Q: What does GGA-PBEsol give for titanium copper silicide (Ti3Cu4Si2) in #189?
A: The C33 is 237.3 GPa, the C44 is 115.5 GPa, the Poisson's ratio ν_H in the Hill approximation is 0.272, the polycrystalline P-wave velocity is 6.667 km/s, the aggregate shear-wave velocity V_S is 3.729 km/s and the elastic Debye temperature θ_D is 521.6 K.

Q: What does PBEsol+D3 give for RbHgF in P4/nmm (remark: doubtful: it relaxed to a cell whose proportions differ from the given one's by over 8%)?
A: The bulk modulus B is 39 GPa.

Task: estimate the MACE-MPA-0 (machine-learned potential) result for AlAs4GaIn4Sb2 in #1.
Answer: atomic volume 29.5 Å3/atom

Task: estimate the MACE-MPA-0+D3(BJ) (machine-learned potential) result for hafnium platinum oxide (HfPt2O6) in #162.
Answer: lowest optical phonon frequency at Γ (imaginary shown as negative) 141.5 cm⁻¹

Task: estimate the N12 result for AgAu in Pmma.
Answer: electronic DOS in a window of about ±0.2 eV centered on the Fermi energy 0.248 states/eV per atom and average Fermi velocity 12.24 10⁵ m/s

Task: estimate the HSE result for rubidium lithium magnesium oxide (RbLiMg3O4) in #8.
Answer: density 3.337 g cm⁻³, avg. NN distance r_NN 2.059 Å, unit cell dimension a 11.42 Å, unit cell dimension b 3.439 Å, c lattice constant 8.033 Å and lattice angle β of the conventional cell 133.6 deg

Q: What does DFT-LDA give for the Hf-Ru-Ir-In compound HfRuIrIn in #216?
A: The E_f is -0.61 eV per atom.

Q: What does HISS+SOC give for yttrium gallium arsenide (Y4GaAs5) in #44?
A: The calculated minimum direct band gap is 2.247 eV and the hole effective mass (harmonic mean over directions) is 0.967 m_e.